Computed values

1. CH3CHCCCH2 on CsCl-type RuSi(110) terminated by both Ru and Si: detailed balance with unit sticking on RPBE//rev-vdW-DF2 (remark: the same calculation in rev-vdW-DF2 missed its lab check on binding energies) log10 k_des (s⁻¹) at 200 °C 10.0, log10 k_des (s⁻¹) at 300 °C 11.7, log10 k_des (s⁻¹) at 400 °C 12.8